According to the study of a defect (r2SCAN, against HSE06's band edges), a Sb-for-Ge substitution in tetragonal ordered Cd0.5Zn0.5GeP2 (#82) has a ΔE_f of the defect at midgap under optimal growth conditions for its formation of 1.19 eV and a defect formation energy at mid-gap on the lowest-energy site under the most favorable growth conditions of 1.19 eV.
At the the study of a defect (r2SCAN+rVV10, against HSE06's band edges, with one trapped carrier's self-interaction removed) level, an interstitial Na atom in monoclinic SiSeS (#14) shows a ΔE_f of the defect at midgap under optimal growth conditions for its formation of 0.64 eV and an interstitial formation energy at mid-gap (elemental reference) of -1.32 eV.